trigonal ScCu3P2 (space group P-3m1) was studied in r²SCAN, where its mean atomic volume equals 14 Å³/atom.

Within HLE17, Sr2WInO6 (space group Fm-3m) is found to have a calculated band gap of 0.0 eV.

Within r²SCAN+D3(BJ), tetragonal LiYO2 (space group P4/nmm) (on the lattice of LiBiO2) is found to have an onset of the high-absorption region (α ≥ 10/μm) of 5.390 eV, an optical reflectance for 589 nm light of 10.31 %, an index of refraction at 589 nm of 1.946, an optical extinction coefficient at a wavelength of 589 nm of 0.002, an index of refraction at 193 nm of 2.258 and an optical extinction coefficient at a wavelength of 193 nm of 0.588.

cubic MoCo4Pt (space group F-43m) (+3% biaxial strain in the (001) plane) was studied in GGA-PBEsol, where its magnetic moment equals 0.6 μB per atom.